formula, symmetry, case, functional, remark, result, lab value
a-Si₃N₄, -, "one Ar atom, at one cell's bottleneck, centred 1.92 Å from the nearest atom of the undisturbed glass, closest contact Ar to N 2.36 Å, at the transition state", r2SCAN+rVV10, a learned potential made the glass; bonds of the glass change; the gas only turns or shifts at the saddle; counted from a lower form of the glass; a lower path may be missing, harmonic vibrational frequency of the guest's highest mode with the glass atoms frozen 410 1/cm; 2nd highest guest harmonic frequency in the frozen-host approximation 300 1/cm, -
silicon (100) surface in the 2×1 reconstruction with one fluorine atom at each end of every dimer, -, "etch step (*Si)2(*SiF)CF + HF(g) → (*Si)2CHF + *SiF2 (HF breaking the C-Si dimer bond; C in place of the reacting Si atom), 1.18 nm² cell", r2SCAN+rVV10, -, "dipole moment change Δμ_z per cell (z pointing out of the surface, after minus before the step, any volatile product removed) 0.08 e Å", -
pseudomorphic Hf on single-layer MoS₂, -, 3 monolayers, r2SCAN+rVV10, -, "work function 4.44 eV; minimum first-layer–substrate S distance 2.53 Å; magnitude of the Hirshfeld spin population N↑ − N↓ per atom in the top layer 0.70 μ_B; surface d-band center vs. E_F, top layer 1.77 eV", -
zinc-blende Si₀.₅Ge₀.₅, -, "V(Ge) defect, an ordered alloy, charge -2, spin 1, about D2d symmetry, nucleus: Ge with 4 Si at 2.40 to 2.41 Å, 6.26 Å from the atom with the most spin, mean of 8 alike", HSE06, "a lower, rearranged state exists; the state is in doubt", net spin within the atom's Voronoi cell 0.006 electrons; p-orbital spin population in the atom's PAW sphere 0.003 electrons, -
nickel monosilicide, #62, "freestanding 1.17-nm-thick (010)-oriented thin film, 7 atomic layers, with 3.5 F atoms/nm² adsorbed in an ordered layer on the top face", r²SCAN, not checked against measurements, "E_ads per F atom (vs. ½ F₂, negative = exothermic, ZPE excluded) -4.46 eV", -
underdense amorphous InGaZnO₄ of density 5.53 g/cm³, -, "Zn atom (bonded to 4 O at 1.91 to 2.03 Å), defect-free, quenched sample 3", r2SCAN with semicore states, such values missed their lab check; a learned potential made the glass, ⁶⁷Zn C_Q -24.1 MHz, -
Ru(10-11) with one Ru atom 2.3 Å below the surface replaced by O, -, O relaxes off the site, RPBE on rescaled rev-vdW-DF2 geometries, "the same calculation in rev-vdW-DF2 missed its lab check on pure metals; metastable, as the impurity lies over 1 eV lower away from the site", "substitution energy of O for Ru (O referenced to gas-phase H₂O minus H₂, Ru to solid Ru) 4.11 eV; segregation energy E_seg with respect to the same type of site at a depth of 4.4 Å (negative if this site is favoured) 0.04 eV", -
wurtzite CoO(0001) with 5.7 bridging OH per nm² (a model of native cobalt oxide), -, "tetrakis(dimethylamido)hafnium adsorbed on a full inhibitor layer of acetic acid (bound by AcOH + OH* → C2H3O2* + H2O; 5.7 per nm²), 1.40 nm² cell", rev-vdW-DF2//r2SCAN+rVV10, not checked against measurements; this method nearly closes the oxide's gap, "energy of molecular adsorption, with negative values meaning bound -0.40 eV", -
hydroxylated monoclinic HfO₂ (-111) facet with 2.3 terminal OH and 2.3 μ-OH groups per nm², -, "surface O atom (bonded to Hf, and to Si of the adsorbate; accepting an H bond from O; level with the adsorbate-free surface's top heavy atom) beside the adsorbed product of the step O-H* + SiPh(OMe)3 → O-SiPh(OMe)2* + MeOH, coverage 0.76 per nm²", PBEsol ΔSCF on r2SCAN+rVV10 geometries, "its lab check passed, but had no case like this; the product may have lower forms", "E_B(O 1s) (adsorbate-free surface E_vac = 0, calibrated to one experimental line) 535.29 eV; O 1s core-level shift with respect to the substrate line -0.06 eV", -
a-Al₂O₃ functionalized with OH at 7.2 groups/nm², -, "Hf atom (bonded to 4 Cl, and to 3 O of the surface) of intact adsorbed HfCl4, coverage 0.90 per nm²", PBEsol ΔSCF on r2SCAN+rVV10 geometries, "not checked against measurements; one small patch, and a learned potential made the glass; the surface is metastable, as it has a lower form; a bond of the surface opens; less sure for a transition metal in a compound", Hf 4f7/2 binding energy shift relative to Hf bonded to 4 Cl in gas-phase HfCl₄ -1.95 eV, -
CCCC* → 2 C2* on Al-terminated Al₃Ti(110), -, -, optB88-vdW//rev-vdW-DF2, not checked against measurements, energy of reaction with all species adsorbed separately 0.28 eV, -
the reaction BBB* → B2* + B* on Ir(111), -, -, harmonic transition-state theory on r2SCAN+rVV10//rev-vdW-DF2, the same calculation in rev-vdW-DF2 missed its lab check on barriers, log10 of the rate constant of the forward reaction in s⁻¹ at 200 °C 5.8; log10 of the rate constant of the forward reaction in s⁻¹ at 300 °C 7.1; log10 of the rate constant of the forward reaction in s⁻¹ at 400 °C 8.0; log10 of the reverse reaction rate per site in s⁻¹ at unit coverages and 300 °C 5.6, -
gas-phase reaction [TaEt5]2 → 2 TaEt5, -, -, ωB97M(2)//PBE0-D3(BJ), not checked against measurements; the dimer is a loose pair, ΔH_diss(298 K) -3.2 kJ/mol, -
Ni2Si, Pnma, "(101) surface, outer planes as cut: Si/Ni/Ni/Si at depths of 0.0/0.3/1.1/1.4 Å, axes: 5.0 × 3.7 × 7.0 Å", optB88-vdW//rev-vdW-DF2, not checked against measurements, WF 4.7 eV, Ni2Si (Pnma): work function 4.9 eV
gas-phase dissociative ionization e⁻ + TMDSO → CH3SiHOSiH(CH3)2 + CH3⁺ + 2 e⁻, -, "parent molecule: 1,1,3,3-tetramethyldisiloxane", ωB97M-V//ωB97X-D3(BJ), not checked against measurements, thermochemical onset at 0 K 13.77 eV, -
elementary step SiH₃OC(CH₃)(CHC(CH₃)(O))(ads) → acac(ads) + SiH₃(ads) on the Cu(111) surface, -, acac: acetylacetonate, RPBE//rev-vdW-DF2, "not checked against measurements; a lower, chelated state may have been missed", energy of reaction with all species adsorbed separately -0.05 eV, -
amorphous InGaZnO_x (In/Ga/Zn molar ratio 10/1/1), -, "In atom (bonded to 6 O; 3.71 Å from the defect) at an O vacancy (charge +2; the missing O was bonded to 3 In; nearest metals In at 2.1 Å, In at 2.3 Å, In at 2.5 Å, In at 2.9 Å and In at 3.4 Å)", LAK on r2SCAN geometries, "such values missed their lab check, which had only other elements; a learned potential made the glass", C_Q (e²qQ/h) of ¹¹⁵In 136 MHz, -
surface reaction NH₃(ads) + I(ads) → NH₂(ads) + HI(ads) on Rh(111), -, -, r2SCAN+rVV10//rev-vdW-DF2, "the same calculation in rev-vdW-DF2 missed its lab check; only an estimate, as no saddle converged; the slab's lower magnetic state isn't used", ΔE‡ from the separately adsorbed reactants 2.78 eV, -
α-quartz silica, -, "B(Si)–Naᵢ complex, charge 0, C1 symmetry", PBEsol at r2SCAN's lattice, -, mean separation of the defect's boron atom from 2 neighbouring oxygen atoms 1.442 Å, -
the gas-phase dissociation SiCl2(SMe) → SiCl2 + SMe, -, -, CCSD(T)//ωB97X-D3(BJ), not checked against measurements, "bond strength (BDE, 0 K) 1.88 eV", -
C₂H₂ on the (110) surface of molybdenum, -, -, rev-vdW-DF2, this method missed its lab check on binding energies, harmonic free energy of adsorption at 10 Pa and 200 °C -2.88 eV; harmonic free energy of adsorption at 10 Pa and 300 °C -2.63 eV; harmonic free energy of adsorption at 10 Pa and 400 °C -2.37 eV, -
amorphous Ga-Zn oxide (Ga:Zn = 1:1), -, "Ga atom (bonded to 4 O; 3.80 Å from the defect) at an O vacancy holding two H (charge 0; as two H on metals; the missing O was bonded to 2 Ga and 1 Zn; nearest metals Ga at 1.8 Å, Zn at 1.9 Å, Ga at 2.2 Å, Zn at 3.2 Å and Ga at 3.2 Å)", r²SCAN, not checked against measurements; a learned potential made the glass; with the core hole its sign may differ, "initial-state ΔBE(Ga 1s) vs. the Ga mean in the defect-free film 0.04 eV; Ga 1s binding energy shift in the initial-state approximation, relative to the same atom without the defect -0.04 eV", -
"SiICH₂CHCH₂* -> SiCH₂CHCH₂* + I* on PtSi(011) with Si termination, in the b < a < c setting", -, -, optB88-vdW//rev-vdW-DF2, not checked against measurements, energy of reaction with all species adsorbed separately -0.14 eV, -
TiN(001)/a-Al₂O₃/TiN(001) (+5.2 O/nm²), -, O atom (bonded to 3 Al at 1.77 to 1.92 Å; 2.7 Å from the defect's centre; 3.8 Å into the amorphous Al2O3 from the electrode's outer plane) at H on O's site (1.8 Å into the amorphous Al2O3 from the electrode's outer plane) in a stack, r2SCAN ΔSCF, "atoms' shifts narrowly missed their lab check; one small model of the interface; the stack has a lower, rebuilt form", defect-induced shift in the O 1s binding energy of the same atom 0.12 eV, -